DFT results

hafnium zirconate (space group No. 7), strontium-on-hafnium substitution complexed with a missing oxygen atom, polar orthorhombic phase, Hf and Zr in alternate (001) planes, charge -1, spin 1/2, on the O site with 2 Hf and 1 Zr at a mean 2.11 Å, about C1 symmetry, nucleus: Sr with 7 O at 2.33 to 2.89 Å, part of the defect, 3.67 Å from the atom with the most spin by hybrid DFT (HSE06) (remark: the isotropic part lacks core polarization) -> principal ⁸⁷Sr hyperfine value (smallest in size) -51.6 MHz, principal ⁸⁷Sr hyperfine value (middle in size) -51.9 MHz, principal ⁸⁷Sr hyperfine value (largest in size) -71.4 MHz